{"formula": "(112̄3) GB in Ru (configuration 2) with interstitial S at site 1", "xc": "r2SCAN (CP2K, on a learned potential's structure, mesh ang: 28, transmission mesh ang: 130)", "specific resistance [fΩ m²]": 0.694}